Within HISS, interstitial O near the SiO2/Al0.25Ga0.75N interfaces on both polar faces (2.4 Å into the Al0.25Ga0.75N from interface 2, the N face, (000-1), of Al0.25Ga0.75N against SiO2, bonded to 2 Al + 2 Ga at charge +2, bonded to 2 Al + 1 Ga at charge -2) (remark: one site in one model; includes a wider rearrangement of the stack; not converged with the cell's size; an unsure charge correction; the same calculation in HSE06 missed its lab check) is found to have an E(0/-2) − E_V, with E_V of Al0.25Ga0.75N of 2.83 eV.